{"compound": "monoclinic Ga₃AlN₂As₂", "space_group": "No. 8", "system": "neutral As antisite on the Ga site (AsGa) (site 2 of 3), 32-atom simulation cell", "method": "hybrid DFT (HSE06)", "DOS within ~0.4 eV of EF [states/eV per atom]": 0.052}
{"compound": "orthorhombic TaCo₂B₄", "space_group": "No. 71", "method": "PET-OMat-S (machine-learned potential)", "remark": "without LO-TO splitting", "highest phonon wavenumber at q = 0 (without LO–TO splitting) [cm-1]": 796}
{"compound": "tetragonal BaCrO₄(100) slab", "space_group": "No. 141", "system": "7.8 Å thick layer", "method": "DFT (r2SCAN)", "CBM depth below vacuum [eV]": 4.31}
{"compound": "Ag3Al5", "space_group": "P2/m", "system": "neutral Ag-on-Al antisite (next to 3 Ag and 9 Al), 32-atom cell", "method": "MS-PBEl", "DOS within ~0.4 eV of EF [states/eV per atom]": 0.309}